Calculated properties

compound, symmetry, case, functional, remark, calculated bandgap energy [eV], observed
rhombohedral SnGe4S2Se3, R3m, "(11-20) facet, slab thickness = 5.9 Å", hybrid DFT (HSE06), "doubtful: the cells may differ in a second way, such as a distortion that only some of them made, so their differences needn't come from the stated change", 0.84, -
In2Te, P-3m1, "(0001) surface, 11.0 Å film", DFT (LDA), -, 0.00, -
monoclinic Cs2HOCl, P2_1/m, "(010) facet, slab thickness = 9.3 Å", DFT-PBEsol, -, 3.38, -
LaCu2Zn4, I4/mmm, "(101) surface, 8.0 Å film", HSEsol, -, 0.00, -
tetragonal BaPbCr2O8, I-4, -, PBEsol+U, -, 2.51, -
hexagonal Au5Cu, P-62m, "(10-10) facet, slab thickness = 8.5 Å", DFT-PBEsol, -, 0.00, -
TaIrNiZn, I-4m2, "(100) surface, 7.8 Å film", DFT (r2SCAN), -, 0.00, -
tetragonal MoRh4Pt4, I4/mmm, "(100) facet, slab thickness = 16.3 Å", r²SCAN+SOC, -, 0.00, -
lukechangite Na3Ce2C4O12F, -, -, HISS, -, 5.99, -
orthorhombic MgPdGa, Pnma, "(100) facet, slab thickness = 5.8 Å", hybrid DFT (HSE06), -, 0.00, -
Zr4N5, I4/m, "(100) surface, 14.4 Å film", MS0, -, 0.00, -
triclinic SrCaAs2P4, P1, -, DFT-PBEsol, -, 0.23, -
tetragonal Zr2AgAl2, P4/mbm, "(100) facet, slab thickness = 16.6 Å", HISS, -, 0.00, -
tetragonal TiPtAu, P4/nmm, "(101) facet, slab thickness = 9.3 Å", DFT-PBEsol, -, 0.00, -
tetragonal CsRu2P2, I4/mmm, -, hybrid DFT (HSE06), -, 0.00, -
cubic Ba2CaTeO6, Fm-3m, -, hybrid DFT (HSE06), -, 5.35, -
orthorhombic V6Co5Ir, Immm, -, DFT (r2SCAN), -, 0.00, -
monoclinic SnPt3S4Se4, Cm, -, DFT (LDA), doubtful: the gap is so narrow that the bands may be crossed or inverted, 0.14, -
monoclinic Sc6SiSe3S2, C2/m, "(010) facet, slab thickness = 11.2 Å", DFT-PBEsol, -, 0.00, -
orthorhombic Ge2SeTe, Pmc2_1, -, GLLB-SC, -, 1.05, -
CrB-type YGe, -, "(100) facet, slab thickness = 10.6 Å", DFT (r2SCAN), -, 0.00, "bulk YGe (Cmcm): band gap = 0 eV (metallic, no gap)"
YAlN2, Pna21, -, HISS+SOC, -, 4.12, -
cubic PtS2 (platinum disulphide), Fd-3m, -, hybrid DFT (HSE06), -, 2.13, PtS2 (P-3m1): band gap = 0.95 eV
tetragonal TaRh4Al5, P4/mmm, "(110) facet, slab thickness = 8.3 Å", hybrid DFT (HSE06), -, 0.00, -